Calculated properties

tetragonal LaPdSb2 in P4/nmm | PBEsol+D3(BJ) | calculated electronic band gap 0.00 eV
orthorhombic C2Cl4N3P in Cmcm, +1% biaxial strain in the (001) plane, other dimensions held | M06-2X | calculated electronic band gap 7.59 eV
orthorhombic AgCu2Al4 in Cmmm | LDA | calculated electronic band gap 0.00 eV
C2H8ClN5O in P-1 | optB86b-vdW | calculated electronic band gap 4.32 eV
Sn3Si3N8 in Pm | HSE06 | calculated electronic band gap 3.02 eV
PN2F5 in Immm | evGW@r2SCAN | calculated electronic band gap 14.29 eV
orthorhombic ordered Mg0.25Cd0.75Te in Pmm2 | TASK | calculated electronic band gap 2.41 eV
triclinic C20H16Br2 in P-1 | r2SCANh | calculated electronic band gap 4.11 eV
TiAl3-type Pd3In, +2.4% shear strain between [100] and [001] | PBEsol+DMFT | calculated electronic band gap 0.00 eV
monoclinic C7H3F2As in P21/m, at 2 GPa | HSE12s | calculated electronic band gap 2.64 eV
monoclinic Pd2PtCd2S8 in C2/m | PBEsol | calculated electronic band gap 0.34 eV
monoclinic indium tantalate in C2 | SCAN+rVV10 | calculated electronic band gap 3.85 eV
rhombohedral Sc3N in R-3c, on the lattice of Sc3O | r2SCAN | calculated electronic band gap 0.00 eV
BaAlBr6 in Fm-3m, at 6 GPa | rSCAN | calculated electronic band gap 0.00 eV
tetragonal KTlCl4 in I41/a, +4.5% biaxial strain in the (100) plane | GW (G₀W₀@PBE) | calculated electronic band gap 4.94 eV
Cs2LiRhF6 in P-3m1 | HSE06 | calculated electronic band gap 4.56 eV